Simulation summary

Compound & Symmetry & System & Functional & Remark & Isotropic component of the ¹⁷⁷Hf hyperfine tensor [MHz] & ¹⁷⁷Hf dipolar HFC A_dip (A∥ = A_iso + 2A_dip) [MHz] \\
\hline
HfO2 & Pca21 & Ti on Hf's site next to interstitial H, charge 0, spin 1/2, about C1 symmetry, nucleus: Hf with 7 O at 2.04 to 2.23 Å, 3.32 Å from the atom with the most spin & HSE06 & hardly checked against measurements for such a metal; the electron may be partly the host's own; the isotropic part lacks core polarization & 6.84 & -0.16 \\